Computed values

[r2SCAN] Mg₂ZnSn₂ (Ibam, No. 72): states at Fermi level with spin-orbit coupling = 0.35 per eV per atom
[r2SCAN] Yb₃Ni₆Si₂ (Im-3m, No. 229): nearest neighbours (Ni–Si) = 2.37 Å, nearest neighbours (Yb–Ni) = 2.80 Å